We ran r2SCAN shifted to the HSE06 gap on La2SF4 (space group P42/mnm) and found that its threshold energy for direct absorption of 1 per micrometer is 5.18 eV, its calculated offset of the absorption onset above the band gap is 0.02 eV, its threshold energy for direct absorption of 10 per micrometer is 5.35 eV, its direct optical absorption coefficient α at λ = 589 nm is 0.00 per μm and its ideal solar cell efficiency for a 0.5 μm thick absorber with direct absorption only is 0.0 %.